Computed values

Crystal & Symmetry & Case & Method & Remark & Result \\
\hline
ordered Sn0.75Ge0.25Se & Cmc21 & - & TASK & - & calculated E_gap 1.4 eV \\
FeNb2B2 & P4/mbm & - & DFT (LDA) & - & volume per atom 11 Å³ per atom \\
(101)-oriented Zn4CuHf5 surface & P4/mmm & film thickness 9.5 Å & r²SCAN+SOC & doubtful: it includes the strain energy of another functional's geometry & specific surface energy 2.2 J/m2 \\
CuLaO3 & R-3c & neutral vacancy on the Cu sublattice (V_Cu), relative to the pure elements, supercell of 40 atoms & DFT (PBEsol) & doubtful: two programs disagree under PBEsol & formation energy E_f 2.7 eV \\